Computed values

With optB88-vdW, we obtain for double perovskite Ba2ZnMoO6 (at 12 GPa) a calculated Eg of 2.20 eV.
With PET-MAD-S 1.6 (machine-learned potential), we obtain for Co2GaAl (space group P4/mmm) (-0.8% biaxial strain in the (100) plane) a lowest Γ-point phonon frequency excluding acoustic modes (imaginary reported as negative) of 200.8 1/cm.
Calculations on Sc2Ge2S5 (space group P-3m1) with rVV10 yield a lowest Γ-point phonon frequency excluding acoustic modes (imaginary reported as negative) of -43.78 1/cm.
Calculations on Al2NP (space group P3m1) with LDA yield a ΔHf of -0.84 eV atom⁻¹.